Computed values

r2SCAN+D3(BJ) run on Cu2VS4 in P-42m, #111 finished: electronic DOS in a window of about ±0.2 eV centered on the Fermi energy = 0.773 states/eV per atom
LDA run on HfZrS3Te in Cm, #8, -0.75% biaxial strain parallel to (100) finished: electronic DOS in a window of about ±0.2 eV centered on the Fermi energy = 0.131 states/eV per atom
optPBE-vdW run on Li2PtAl in F-43m, #216 finished: electronic DOS in a window of about ±0.2 eV centered on the Fermi energy = 0.348 states/eV per atom, average band velocity magnitude at E_F = 8.419 10⁵ m/s, direction-averaged ω_p = 7.212 eV, direction-averaged ρλ = 8.821 10⁻¹⁶ Ω m²
r2SCAN run on Cu3In in I4/mmm, #139, at the lattice parameters of Cu3Al finished: electronic DOS in a window of about ±0.2 eV centered on the Fermi energy = 0.266 states/eV per atom, average band velocity magnitude at E_F = 12.08 10⁵ m/s
SCAN+rVV10 run on CaMn2Sn2 in I4/mmm, #139 finished: electronic DOS in a window of about ±0.2 eV centered on the Fermi energy = 0.354 states/eV per atom, maximum local spin moment = 3.938 μB
HISS run on NiInGe in F-43m, #216 finished: electronic DOS in a window of about ±0.2 eV centered on the Fermi energy = 0.271 states/eV per atom, average band velocity magnitude at E_F = 11.71 10⁵ m/s
BEEF-vdW run on Hf2S2SeTe in P3m1 finished: electronic DOS in a window of about ±0.2 eV centered on the Fermi energy = 0.245 states/eV per atom
HSE06 run on Sc2AsTe in R3m, #160 finished: electronic DOS in a window of about ±0.2 eV centered on the Fermi energy = 0.457 states/eV per atom, average band velocity magnitude at E_F = 4.112 10⁵ m/s
HSE12s run on rutile-type ruthenium dioxide, shear strain of +3.6% between the [110] and [001] directions finished: electronic DOS in a window of about ±0.2 eV centered on the Fermi energy = 0.150 states/eV per atom
HSE06 run on BaLaNi2P2 in P-3m1, #164 finished: electronic DOS in a window of about ±0.2 eV centered on the Fermi energy = 0.247 states/eV per atom
WC run on Mg3TiAg4 in P4/mmm, #123, at the lattice parameters of Mg3ScAg4 finished: electronic DOS in a window of about ±0.2 eV centered on the Fermi energy = 0.648 states/eV per atom
HISS run on LaRu2BGe2 in P4/mmm, #123 (remark: doubtful: the average over energy may be far from the value at the Fermi level itself, and can even change the other way) finished: electronic DOS in a window of about ±0.2 eV centered on the Fermi energy = 0.296 states/eV per atom
OFR2 run on MgCdAg2 in Fm-3m, #225 finished: electronic DOS in a window of about ±0.2 eV centered on the Fermi energy = 0.260 states/eV per atom, average band velocity magnitude at E_F = 13.72 10⁵ m/s
PBEsol run on CoBiS in Pmn2_1, #31 finished: electronic DOS in a window of about ±0.2 eV centered on the Fermi energy = 0.456 states/eV per atom
mTASK run on LuCuSi in P6_3mc, #186, +3% biaxial strain in (0001), no Poisson relaxation finished: electronic DOS in a window of about ±0.2 eV centered on the Fermi energy = 0.117 states/eV per atom
optB88-vdW run on MnCo in Pm-3m, #221, +2.4% biaxial strain parallel to (110) finished: electronic DOS in a window of about ±0.2 eV centered on the Fermi energy = 0.912 states/eV per atom, average band velocity magnitude at E_F = 3.199 10⁵ m/s, spin polarisation near the Fermi level = 80.39 %, maximum local spin moment = 2.849 μB, strain energy = 14.16 meV per atom, mean in-plane stress (negative in compression) = 7.913 GPa
WC run on ZrNbC in P-62m, #189 finished: electronic DOS in a window of about ±0.2 eV centered on the Fermi energy = 0.797 states/eV per atom
LDA run on VCr2 in Fd-3m finished: electronic DOS in a window of about ±0.2 eV centered on the Fermi energy = 1.337 states/eV per atom
LAK run on TaNiCuSi2 in I-4m2 finished: electronic DOS in a window of about ±0.2 eV centered on the Fermi energy = 0.188 states/eV per atom
SCAN+rVV10 run on WMoO4 in Imm2, #44 finished: electronic DOS in a window of about ±0.2 eV centered on the Fermi energy = 0.431 states/eV per atom
LDA run on HfTiSe2Te2 in P2/m finished: electronic DOS in a window of about ±0.2 eV centered on the Fermi energy = 0.325 states/eV per atom
PBEsol run on Sr3CuAg2As3 in R32, at 2 GPa finished: electronic DOS in a window of about ±0.2 eV centered on the Fermi energy = 0.198 states/eV per atom
HSE06 run on YPb in Cmcm, #63 finished: electronic DOS in a window of about ±0.2 eV centered on the Fermi energy = 0.450 states/eV per atom, average band velocity magnitude at E_F = 5.590 10⁵ m/s
HSE12s+SOC run on AuCu2Zn in Pmmm, #47 (remark: doubtful: the k-mesh, or the interpolation on it, may be too coarse) finished: electronic DOS in a window of about ±0.2 eV centered on the Fermi energy = 0.218 states/eV per atom, average band velocity magnitude at E_F = 12.24 10⁵ m/s
BEEF-vdW run on TaAu3 in P4/mmm, #123 finished: electronic DOS in a window of about ±0.2 eV centered on the Fermi energy = 0.592 states/eV per atom, average band velocity magnitude at E_F = 5.911 10⁵ m/s
PBEsol run on Sn2PbSi in P3m1, #156 finished: electronic DOS in a window of about ±0.2 eV centered on the Fermi energy = 0.201 states/eV per atom, Hill-averaged shear modulus G_H = 19.65 GPa, Young's modulus E in the Hill approximation = 51.32 GPa, elastic stiffness coefficient c11 = 70.10 GPa, elastic stiffness coefficient c12 = 34.22 GPa, elastic stiffness coefficient c13 = 24.82 GPa
PBEsol run on Ta4CN3 in Pmm2, #25 finished: electronic DOS in a window of about ±0.2 eV centered on the Fermi energy = 0.400 states/eV per atom, Hill-averaged shear modulus G_H = 231.1 GPa, Young's modulus E in the Hill approximation = 567.1 GPa, polycrystalline Poisson's ratio ν (Hill average) = 0.227, v_L (polycrystal) = 6.607 km/s, S-wave velocity of the polycrystalline material = 3.926 km/s
r2SCAN+D3(BJ) run on Hf2SSeTe2 in Pm, #6 finished: electronic DOS in a window of about ±0.2 eV centered on the Fermi energy = 0.080 states/eV per atom
r2SCAN run on Ba3CoN2O in P4/mmm, #123 finished: electronic DOS in a window of about ±0.2 eV centered on the Fermi energy = 0.146 states/eV per atom, spin polarisation near the Fermi level = 59.95 %, maximum local spin moment = 2.127 μB
vdW-DF run on HfV2Si6 in C222 finished: electronic DOS in a window of about ±0.2 eV centered on the Fermi energy = 0.331 states/eV per atom
N12 run on VNi6Bi in P4/mmm, #123, -3% biaxial strain parallel to (001) finished: electronic DOS in a window of about ±0.2 eV centered on the Fermi energy = 0.761 states/eV per atom, strain energy = 17.77 meV per atom, mean in-plane stress (negative in compression) = -8.435 GPa
r2SCAN run on TaMo7 in P4/mmm, #123 (remark: doubtful) finished: electronic DOS in a window of about ±0.2 eV centered on the Fermi energy = 0.473 states/eV per atom